Computed values

At the DD-PBE0 on HSE06 geometries level, Al on C's site next to a vacancy of C in C in Fd-3m (charge -1, spin 1, about D3d symmetry, nucleus: C with 4 C at 1.51 to 1.55 Å, 1.51 Å from the atom with the most spin, mean of 12 alike) shows a carbon-13 contact hyperfine coupling of -2.85 MHz, an anisotropic ¹³C HFC A_aniso (A∥ = A_iso + 2A_aniso) of 0.85 MHz and a net spin within the atom's Voronoi cell of 0.007 electrons.
According to transition-state theory on HSE06//r²SCAN+rVV10 with r²SCAN+rVV10's prefactor, a single F adatom on bare rutile TiO2(110) (remark: the same calculation in r2SCAN+rVV10 missed its lab check on barriers; it may desorb before it hops; the program warned about an electronic state; may depend on the cell and k-mesh; depends on the slab's thickness) has a rate constant k_hop(25 °C) per path, second easiest direction of 2e-32 s⁻¹, a rate constant k_hop(100 °C) per path, second easiest direction of 1.8e-23 s⁻¹, a rate constant k_hop(250 °C) per path, second easiest direction of 2.7e-13 s⁻¹ and a rate constant k_hop(400 °C) per path, second easiest direction of 1.2e-07 s⁻¹.
According to DFT (r2SCAN), an O atom (bonded to 2 In and 1 Ga at 1.82 to 2.15 Å) in amorphous oxide of In and Ga in the atomic ratio 1:1 (non-defective cell, melt-quench realization 6) (remark: such values missed their lab check; a learned potential made the glass) has a C_Q(¹⁷O) of 5.18 MHz and a η_Q of 0.71.
At the DFT-PBEsol level, the band of the antisymmetric N-H stretch of weakly hydrogen-bonded NH2 bonded to Si (3 modes per cell) at the reacting site before the step N-H* + RuCp2 → N-Ru(C5H5)* + CpH on β-Si3N4(0001) with 6.0 NH2 and 6.0 NH per nm² (1.5 nm² cell) (remark: such values missed their lab check in r2SCAN+rVV10) shows an intensity-weighted average harmonic wavenumber of 3509 cm^-1.
According to RPBE//rev-vdW-DF2, the dissociation of adsorbed SiHN(CH3)2 into adsorbed N(CH3)2 and SiH on Ni/Si-terminated NiSi(010) (lattice parameters b < a < c) has an energy barrier for the surface reaction from the adsorbed initial state of 0.22 eV.
At the HSE06 on r²SCAN geometries level, an O atom (bonded to 3 In and 1 Zn; 3.71 Å from the defect) at an O vacancy holding two H (charge +2; as one H on metal and a hydroxyl; the missing O was bonded to 3 In and 1 Zn; nearest metals In at 2.1 Å, In at 2.3 Å, Zn at 2.3 Å, In at 2.6 Å and Ga at 3.3 Å) in a-In–Ga–Zn–O with cation ratio In:Ga:Zn = 4:1:1 (remark: such values missed their lab check; a learned potential made the glass; the sign means little, as η is near 1) shows a C_Q(¹⁷O) of 2.48 MHz.
At the DFT (r2SCAN) level, a pair of substitutional tantalum (replacing ruthenium) and interstitial oxygen atoms in elemental ruthenium in P6_3/mmc, No. 194 (supercell: 96 sites, separation: 1.94 Å, shared host neighbors: none, Ru neighbors of O: 3) (remark: not checked against measurements) shows a pair binding energy (positive when binding is favorable) of 0.602 eV.
According to DFT (r2SCAN), a free-standing 1.18 nm thick (001) film of W2N in I41/amd (18 atomic layers, both faces W-terminated and cut 0.14 Å above the next N layer, 300 K, current along the less conductive in-plane <100> axis) (remark: not checked against measurements) has a ballistic Landauer conductance per unit width at μ − E_F = -0.2 eV of 9.74 G₀/nm, a ballistic Landauer conductance per unit width at μ − E_F = -0.1 eV of 9.31 G₀/nm, a ballistic Landauer conductance per unit width at μ − E_F = +0.1 eV of 8.57 G₀/nm and a ballistic Landauer conductance per unit width at μ − E_F = +0.2 eV of 7.83 G₀/nm.
According to hybrid DFT (HSE06), vanadium incorporated on the Ge sublattice in rutile germanium(IV) oxide (lowest-energy configuration for each charge state) (remark: the supercell may bias an open shell's anisotropy; not checked against measurements) has a formation energy relative to the unstrained crystal at -1.5% hydrostatic volume strain, defect charge 0 of 28 meV, a formation energy relative to the unstrained crystal at +1.5% hydrostatic volume strain, defect charge 0 of -25 meV, a change in defect formation energy at -2% biaxial strain in the (001) plane for charge state 0 of 7 meV, a change in defect formation energy at +2% biaxial strain in the (001) plane for charge state 0 of 14 meV, a formation energy relative to the unstrained crystal at -1% strain under [100] uniaxial stress, defect charge 0 of 0 meV and a formation energy relative to the unstrained crystal at +1% strain under [100] uniaxial stress, defect charge 0 of 1 meV.
According to optB88-vdW//rev-vdW-DF2, Mo(HBr)NBr3* → MoNBr3* + HBr* on the Mo/N-terminated β-Mo2N(001) surface (remark: the same calculation in rev-vdW-DF2 missed its lab check; the program warned about an electronic state; no saddle was found on the path) has a forward barrier on the proposed reaction coordinate, measured from the adsorbed reactant of 0.36 eV.
According to DFT (r2SCAN), an O atom (bonded to 2 Ga and 1 Zn; 3.09 Å from the defect) at an O vacancy holding one H (charge +1; as H on metal; the missing O was bonded to 2 Ga and 1 Zn; nearest metals Ga at 1.7 Å, Zn at 2.0 Å, Ga at 2.5 Å, Zn at 2.9 Å and Ga at 3.1 Å) in amorphous Ga-Zn oxide (Ga:Zn = 2:1) (remark: such values missed their lab check; a learned potential made the glass; includes a lasting rearrangement of the glass) has a C_Q(¹⁷O) of 5.37 MHz and a η_Q of 0.71.
According to r²SCAN+rVV10, a substrate-free Hf0.5Zr0.5O2 film with a thickness of 10 cation layers, cut parallel to the (111) plane of the polar Pca21 crystal (P ∥ c, alternating Hf/Zr planes, unpassivated) (remark: not checked against measurements) has an out-of-plane distance between metal-ion layers 7 and 8, numbered from the positively poled face of 2.965 Å, an out-of-plane distance between metal-ion layers 8 and 9, numbered from the positively poled face of 2.961 Å and an out-of-plane distance between metal-ion layers 9 and 10, numbered from the positively poled face of 2.951 Å.
At the PBEsol on HSE06 geometries level, an O vacancy (charge 0; 0.9 Å into the amorphous Hf0.5Zr0.5O2 from the SiO2/Hf0.5Zr0.5O2 interface nearest the channel's lower face; nearest its centre are Si at 1.4 Å, Zr at 2.2 Å and Zr at 2.2 Å) in a stack of Hf0.5Zr0.5O2/SiO2 gate stack on Si(001) (remark: atoms' shifts narrowly missed their lab check; one small model of the interface) shows a defect-induced O 1s BE shift in the initial-state approximation (one atom, 2.8 Å from the defect center) of -0.47 eV, a defect-induced O 1s BE shift in the initial-state approximation (one atom, 2.9 Å from the defect center) of 0.08 eV, a defect-induced O 1s BE shift in the initial-state approximation (one atom, 3.2 Å from the defect center) of 0.01 eV, a defect-induced O 1s BE shift in the initial-state approximation (one atom, 3.4 Å from the defect center) of 0.02 eV, a defect-induced Hf 4f BE shift in the initial-state approximation (one atom, 3.6 Å from the defect center) of -0.05 eV and a defect-induced O 1s BE shift in the initial-state approximation (one atom, 3.6 Å from the defect center) of -0.09 eV.
According to binary-encounter-Bethe (BEB) theory on Hartree-Fock orbitals with an ωB97M-V threshold, gaseous Ti(OtBu)4 (name: tetrakis(tert-butoxo)titanium) (remark: not checked against measurements) has a maximum total electron-impact ionization cross section of 49.6 Å² and an energy of the electron-impact ionisation cross-section maximum of 81 eV.
At the ωB97M-V without VV10//ωB97X-D3(BJ) level, gaseous HfCl3(hmds) (name: (bis(trimethylsilyl)amido)trichlorohafnium) shows a permanent dipole moment of 3.86 D.
At the r²SCAN+rVV10 level, a neutral S atom on Si's site in hydrogen-passivated silicon (001) 2×1 surface at +3.0% strain parallel to the surface (2.51 nm² slab cell) (remark: this method missed its lab check; includes a rearrangement of the surface; may include the trapping of the dopant's carrier) shows an energy change on moving the atom from the ninth to the second layer of -0.43 eV, a ΔE_seg (L9 → L3, trough site between dimer rows), <0 favourable of 0.16 eV and a segregation energy from the ninth to the fourth atomic layer (between the dimer rows), negative if favourable of 0.14 eV.